DFT results

## Fe2CuAl3, (110)-oriented film, thickness of about 8 Å, with substitution of the outermost Cu by Mn
DFT (PBEsol) results
magnetic moment: 0.67 Bohr magnetons per atom

## tetragonal Zr2TiGa2 [P4/mbm]
hybrid DFT (HSE06) results
magnetic moment: 0.46 Bohr magnetons per atom

## NiAs-type aluminium arsenide [P6_3/mmc], Sn_{Al} center, 1-in-18 replacement
r²SCAN+SOC results
remark: doubtful: it includes the strain energy of another functional's geometry
substitution energy: 1.22 eV

## orthorhombic TaAlB [Cmcm], (100) surface, 8.2 Å slab
HISS results
remark: doubtful: it includes the strain energy of another functional's geometry
surface energy γ: 3.35 J/m²

## Y2Rh2Au [P4/mbm], (100) surface, 10.7 Å film
TM results
remark: doubtful: it includes the strain energy of another functional's geometry
surface energy γ: 1.78 J/m²

## kesterite CZGeS [I-4], Na_{Zn} center, 1-in-4 replacement
DFT (PBEsol) results
substitution energy: 0.41 eV

## tetragonal W3Cr2 [P4/mmm]
DFT (PBEsol) results
formation enthalpy: 0.05 eV atom⁻¹

## Mn2GeBr6 [C2/m]
LDA+U results
magnetic moment: 1.11 Bohr magnetons per atom